## Zn2MgWO6 in P21/c, #14
r²SCAN results
median optical transition energy: 6.427 eV

## LaCuGeI in R-3m
rev-vdW-DF2 results
volume per atom: 27.6 A^3/atom

## BaMoPO6 in P312
PBEsol+DMFT results
maximum dynamically screened moment of a d shell in the paramagnetic state: 0.907 Bohr magnetons
instantaneous d-shell moment (maximum over sites): 1.652 Bohr magnetons

## TiSn2S5Se in Cm, #8
r²SCAN+D3(BJ) results
volume per atom: 22.4 A^3/atom